Computed values

optB88-vdW gives TaWSe2Te2 [P3m1] a density of states within about 0.4 eV of the Fermi energy of 0.418 states/eV per atom.
r²SCAN gives N substituting for O (site 6 of 7) in W3MoO12 [Cm] (4.17% N) a c-axis length of 3.902 Å.
GGA-PBE predicts that the (001) surface of rock-salt hafnium carbide (d_slab = 11.4 Å) has a density of states within about 0.2 eV of the Fermi energy of 0.142 states/eV per atom.
GGA-PBEsol predicts that Ga(Sn) (site 5 of 7) in tin carbide [R3m] (Ga doping level: 14.3%) has a cell parameter a of 3.524 Å, a c-axis length of 60.40 Å, a ⟨dNN⟩ (dopant site, 4-fold coordination) of 2.097 Å and a relative change in volume per atom of -2.897 %.
GGA-PBE predicts that the (100) surface of Al4ZnPd [I422] (d_slab = 6.2 Å) (remark: doubtful) has a density of states within about 0.2 eV of the Fermi energy of 0.482 states/eV per atom.
PET-OMat-S (machine-learned potential) gives Bi3FeNi2S8 [R-3m] an elastic stiffness coefficient c44 of 27.80 GPa, a highest zone-center phonon frequency of the computed cell of 317.6 1/cm and a formation energy referenced to the R-3m phases of Bi3Fe3S8 and Bi3Ni3S8 of -10.42 meV atom⁻¹.
GGA-PBEsol gives Co(Au) in Au3Rb3Sb2 [R-3m] (sublattice concentration 1/12) a cell parameter a of 6.323 Å, a c-axis length of 21.85 Å, a ⟨dNN⟩ (dopant site, 2-fold coordination) of 2.508 Å and a relative change in volume per atom of -0.481 %.
revTPSS predicts that SnPbSTe [R3m] (remark: doubtful: it includes the strain energy of another functional's geometry) has an enthalpy of formation of -0.41 eV atom⁻¹.
optB88-vdW gives a sheet of Nb2SeS3Br4 [Cm] (1 layer) (remark: doubtful: it includes the strain energy of another functional's geometry) an enthalpy of formation of -1.03 eV atom⁻¹.
Measurements on MgSiO3 (perovskite, Pnma) find a bulk modulus of 260 GPa (isothermal, pressure derivative assumed 4.0, static compression). GGA-PBE predicts that magnesium metasilicate [C2/m] has a bulk elastic modulus of 160 GPa.
PET-OMat-S (machine-learned potential) gives As(Se) in NbSSe [P-3m1] (sublattice concentration 1/8) (remark: doubtful: it includes the strain energy of another functional's geometry) a ΔE_sub of 1.64 eV.
r²SCAN gives NaLiI6O16 [P-4] (remark: doubtful) a me* of 1.29 m₀.
HSE06@PBE predicts that a 2D form of In2SeS [P3m1] (4-layer) (remark: doubtful) has an electron affinity (EA) of 4.39 eV.
GGA-PBEsol gives the (111) surface of antifluorite lithium selenide (d_slab = 13.7 Å) a surface energy γ of 0.33 J m-2.
optB88-vdW gives Zr(Ti) in Ti2HfN3 [P-3m1] (sublattice concentration 1/8) (remark: doubtful: it includes the strain energy of another functional's geometry) a ΔE_sub of 0.18 eV.
MACE-MPA-0 (machine-learned potential) predicts that CsSbO3 [Pm-3m] has a bulk elastic modulus of 93 GPa.
BLYP gives Al(Sb)⁰ (site 8 of 8) in Al5In3Sb8 [Pm] (supercell size: 32 atoms, reference: pure elements) (remark: doubtful: it includes the strain energy of another functional's geometry) an energy of formation of 0.73 eV.
r²SCAN predicts that Vac(O)⁰ in ReO3-type tungsten trioxide (32-site supercell, μ_W at the W-rich limit) (remark: doubtful: it includes the strain energy of another functional's geometry) has an energy of formation of 0.64 eV.
GGA-PBEsol gives the (010) surface of VNiTe4 [P2_1/m] (d_slab = 5.4 Å) a mean nearest-neighbor separation of 2.469 Å, a distance between the top and bottom atomic planes of the slab of 4.296 Å and a shortest nearest-neighbor distance of 2.297 Å.
r²SCAN predicts that a (110) film of Au (about 13 Å thick, with Pt for the outermost Au) has a density of states within about 0.2 eV of the Fermi energy of 0.534 states/eV per atom.
GGA-PBEsol predicts that the (11-20) surface of AlIn2P2As [P3m1] (d_slab = 4.1 Å) has a VBM depth below vacuum of 5.52 eV.
GGA-PBEsol predicts that NbSiC2 [P3m1] has a cell parameter a of 3.200 Å and a c-axis length of 16.43 Å.
GGA-PBEsol predicts that Au2MnBa [P4/mmm] has a magnetization M of 1.05 Bohr magnetons per atom.
DFT-LDA predicts that Vac(Al)⁰ in AlPSe4 [C2] (supercell of 36 atoms) has a net spin magnetization integrated over the cell of 0.973 μ_B and a largest on-site spin moment of 0.319 μ_B.
PW91 gives a neutral Li interstitial in monoclinic Ga2S3 [Cc] (30-atom cell, Ga-rich) (remark: doubtful: it includes the strain energy of another functional's geometry) an energy of formation of -0.79 eV.
GGA-PBEsol predicts that the (110) surface of ZnLi [Pm-3m] (d_slab = 17.2 Å) has a mean nearest-neighbor separation of 2.649 Å, a distance between the top and bottom atomic planes of the slab of 16.58 Å and a shortest nearest-neighbor distance of 2.591 Å.
rev-vdW-DF2 predicts that Ge2Al2S5 [P-3m1] has a cell parameter a of 3.625 Å, a c-axis length of 15.07 Å, a calculated density of 3.481 g/cm³, a mean nearest-neighbor separation of 2.519 Å and an average spacing between neighboring layers of 15.07 Å.
GGA-PBEsol gives Vac(As)⁰ (site 3 of 3) in Al4As3Sb [P3m1] (supercell size: 32 atoms, reference: pure elements) an energy of formation of 3.38 eV.
HSEsol gives a neutral H interstitial in layered LiCoO2 [R-3m] (28-atom cell) a computed widest band gap in the vicinity of the Fermi level of 2.268 eV, a computed E_LUMO − E_HOMO of 0.351 eV, a net spin magnetization integrated over the cell of 1 μ_B and a largest on-site spin moment of 0.372 μ_B.
r²SCAN+D4 gives a 2D form of Bi2Sb2Se3Te3 [C2/m] (2-layer) an electron affinity (EA) of 4.61 eV.
optB88-vdW predicts that P(Te) in W2S3Te [Pmn2_1] (sublattice concentration 1/4) (remark: doubtful: it includes the strain energy of another functional's geometry) has a ΔE_sub of 0.23 eV.
GGA-PBEsol gives the (110) surface of Sn2Ti3Sb2 [C2/m] (d_slab = 8.0 Å) a mean nearest-neighbor separation of 2.742 Å, a distance between the top and bottom atomic planes of the slab of 6.035 Å and a shortest nearest-neighbor distance of 2.690 Å.